First-principles data

a-Si3N4 slab terminated by NH2 (4.3 nm⁻²) and NH (4.3 nm⁻²), reaction N-H* + Hf(MeCp)2Me(OMe) → N-Hf(MeCp)2(OMe)* + CH4 (Hf(MeCp)2Me(OMe) = methoxo(methyl)bis(methylcyclopentadienyl)hafnium) at a full inhibitor layer of acetylacetone (enol) (bound by Hacac + NH2* → C5H7O2* + NH3; 3.4 per nm²), surface cell area 1.16 nm², p = 10 Pa; transition-state theory on ωB97M-V//r2SCAN+rVV10 (remark: not checked against measurements; from a constrained structure, not a true saddle; its edge-sharing tetrahedra may be unusually reactive; one patch of a glass that a learned potential made; the slab has a lower form; with estimated vibrations); log10 of the rate constant from the adsorbed state in s⁻¹ at 250 °C: -65.6